r²SCAN+rVV10 predicts that a surface O atom (bonded to Si, and to O of the adsorbate; 2.0 Å below the adsorbate-free surface's top heavy atom) beside adsorbed atomic O on amorphous SiO2 with 4.1 F atoms/nm² (at a coverage of 0.69/nm²) (remark: one small patch, and a learned potential made the glass; the surface is metastable, as it has a lower form; a bond of the surface opens) has a length of the O–Si bond of 1.65 angstrom and an O–O_ads bond length of 1.46 angstrom.